| compound | space group | system | theory | remark | result |
|---|---|---|---|---|---|
| the gas-phase dissociative ionization e⁻ + SiEt2Cl2 → SiEtCl2 + C2H5⁺ + 2 e⁻ | - | - | PBE0-D3(BJ)//ωB97X-D3(BJ) | not checked against measurements | thermochemical threshold at 0 K 11.80 eV |
| Al(C2H5)Br2 on Al/Sc-terminated Al3Sc(111) | - | - | optB88-vdW//rev-vdW-DF2 | the same calculation in rev-vdW-DF2 missed its lab check on binding energies; some starts fell apart, so it may be short-lived | Gibbs adsorption energy within the harmonic approximation at 200 °C and 10 Pa -0.75 eV; Gibbs adsorption energy within the harmonic approximation at 300 °C and 10 Pa -0.48 eV; Gibbs adsorption energy within the harmonic approximation at 400 °C and 10 Pa -0.22 eV |
| (100)-oriented orthorhombic Hf0.5Zr0.5O2 on amorphous SiO2 | - | O atom (bonded to 1 Si at 1.69 Å, 1 Zr at 2.17 Å and 1 Hf at 2.24 Å; 3.7 Å from the defect's centre; 1.2 Å into the orthorhombic Hf0.5Zr0.5O2 from the interface) at an O vacancy (charge +2; 2.1 Å into the amorphous SiO2 from the interface) in a stack | PBEsol ΔSCF on HSE06 geometries | atoms' shifts narrowly missed their lab check; one small model of the interface; the alloy is an ordered stand-in; includes a wider rearrangement of the stack | core-level O 1s binding-energy shift (relative to the mean line inside the orthorhombic Hf0.5Zr0.5O2 without the defect) 1.09 eV; initial-state part of the O 1s shift (relative to the mean line inside the orthorhombic Hf0.5Zr0.5O2 without the defect) 0.58 eV; core-hole screening contribution to the O 1s BE shift, referenced to the average over interior sites of defect-free o-Hf0.5Zr0.5O2 0.51 eV |
| AlSb | F-43m | Frank partial of vacancy type, Burgers vector 1/3⟨111⟩, line along ⟨110⟩, fault plane (111), lowest core structure found, dipole array with cores 18 Å apart | HSE06 on r2SCAN geometries | not checked against measurements; a split core, whose energy depends on the cell | total energy per unit length of dislocation line, E_core + E_el + E_SF, Al/Sb core average 0.752 eV/Å |